First-principles data

formula, symmetry, theory, onset of direct absorption at 1 per μm [eV], theoretical onset above band gap [eV], onset of direct absorption at 10 per μm [eV], direct absorption at 589 nm [per μm], efficiency of an ideal solar cell 0.5 μm thick by direct absorption [%]
NaNi2H3S2O10, C2/m, r²SCAN+U shifted to the HSE06 gap, 5.72, 0.62, 6.22, 0.00, 0.0
MgCa₃Li₂Si₂N₆, "C2/m, #12", r²SCAN shifted to the HSE06 gap, 3.94, 0.02, 4.92, 0.00, 0.1